When interstitial Ti in Al7BN8 (Cm) (an ordered alloy, in the growth that favours it most, with chemical potentials relative to the elements of -1.89 eV for Ti) is calculated with r²SCAN with HSE06 band edges (remark: a lower state may be missing; the host itself is unstable; the chemical potentials are unsure; not checked against measurements), the defect formation energy at the valence band maximum (q = 0) is 4.57 eV, the defect formation energy at the valence band maximum (q = -1) is 8.27 eV and the defect formation energy at the valence band maximum (q = -2) is 12.02 eV. When subsurface interstitial P under the N-terminated ε-TaN(10-11) surface (P coverage of 1.2 atoms/nm², most favorable site 2.15 to 4.3 Å beneath the surface) is calculated with rev-vdW-DF2 (remark: a host atom moved far off its site), the h_P above the clean-surface top atomic plane is -3.67 angstrom, the minimum P–N interatomic distance is 1.76 angstrom, the minimum P–Ta interatomic distance is 2.31 angstrom and the atoms-in-molecules (AIM) charge of phosphorus is 0.02 e. We ran TASK on r²SCAN geometries on heavily silicon-doped GaAlAs2 (P-4m2) with 6.25% arsenic-site substitution (1.4×10²¹ cm⁻³) (long-range-ordered alloy, regularly spaced neutral dopants, constrained to the pristine r2SCAN cell, no SO coupling) (remark: the same calculation in HSE06 missed its lab check) and found that its optical effective mass of holes m*_opt is 0.494 m₀ and its unscreened plasma frequency is 1.95 eV. We ran PBEsol + Landauer transport on Ag at the Σ17 (530)[001] symmetric tilt grain boundary in bcc Mo (substituting for Mo, 1.15 solute atoms per nm²) (remark: the same calculation in r2SCAN missed its lab check on pure metals' clean boundaries; may not be converged) and found that its change in specific resistance relative to the clean grain boundary is 0.006 fΩ m², its RA is 0.817 fΩ m², its mean electron reflection probability is 50.3 % and its Landauer G/A is 0.6148 ×10¹⁵ S/m². When the ligand substitution reaction [Co(C3H4N2)(H2O)5]³⁺ + C3H4N2 → [Co(C3H4N2)2(H2O)4]³⁺ + H2O in water (ligand, in any protonation state: pyrazole) is calculated with ωB97M-V/SMD//B3LYP-D4 with no outer waters (remark: this method missed its lab check; the method's mean absolute error on like measurements is 9.3 log units), the log K for binding at 25 °C is 7.3 and the ΔrG° at 25 °C is -41.6 kJ/mol. We ran r²SCAN on r²SCAN+rVV10 geometries on the adsorbed product of the step SiH3(NiPr2) → SiH3* + NiPr2* on adsorbate-free Co(0001) (at a coverage of 1.19/nm²) (remark: the product may have lower forms) and found that its WF after adsorption is 3.82 eV. We ran r²SCAN on r²SCAN+rVV10 geometries on a Ta atom (bonded to 5 Cl, and to N of the surface) of intact adsorbed TaCl5 on bare β-Si3N4(0001) (coverage 0.67 per nm²) (remark: the surface is metastable, as it has a lower form; partly dissociated, with a bond stretched by over 18%; less sure, as electrons probably drifted into a level that the hole pulls down) and found that its q_Bader(Ta) with the core hole (hole charge included) is 2.08 e and its Bader electrons gained by the adsorbate upon core-hole creation (overestimates the charge transfer) is 0.86. When a C atom (bonded to O and Co, and to Si of the surface) of intact adsorbed dicobalt hexacarbonyl tert-butylacetylene on bare, unpassivated NiSi(010) (space group No. 62, Pnma setting, b shortest) (at a coverage of 0.44/nm²) is calculated with r²SCAN ΔSCF on r²SCAN+rVV10 geometries (remark: not checked against measurements; the thin slab distorts; the surface is metastable, as it has a lower form; partly dissociated, with a bond stretched by over 18%; a bond of the surface opens), the core-level C 1s binding-energy shift (relative to C bonded to O and Co in gaseous CCTBA, a mean over 6 such atoms, after adding the adsorbate-free surface's work function) is -3.27 eV, the initial-state part of the C 1s shift (relative to C bonded to O and Co in gaseous CCTBA, a mean over 6 such atoms, after adding the adsorbate-free surface's work function) is -0.49 eV and the final-state (screening) part of the C 1s shift (relative to C bonded to O and Co in gaseous CCTBA, a mean over 6 such atoms, after adding the adsorbate-free surface's work function) is -2.78 eV.